Calculated properties

[HSE06] MgHg2Zn3O6 (P3m1): heat of formation = -1.21 eV per atom
[r2SCAN+rVV10] Co3 Hf2 In3 Zn3 Zr1 (Imm2): heat of formation = -0.16 eV per atom